Computed values

formula	symmetry	method	theoretical specific capacity for lithium insertion [mAh/g]
Ca$_2$Mn$_3$O$_8$	#12	derived from the filling of voids (a learned potential's choice of filling)	71